| Crystal | Symmetry | Functional | Result |
|---|---|---|---|
| Sc2YN3 | I4/mmm | PBEsol | volume 12.3 Å³ per atom |
| cubic barium chloride | Fm-3m, no. 225 | GW (G0W0 from PBE) | theoretical smallest direct gap 7.955 eV |